We ran PBE on a sheet of Hf2ZrSe4S2 (remark: doubtful: it includes the strain energy of another functional's geometry) and found that its ΔE_mix vs. isostructural 2D Hf₂ZrSe₆ and 2D Hf₂ZrS₆ is -0.360 meV per atom.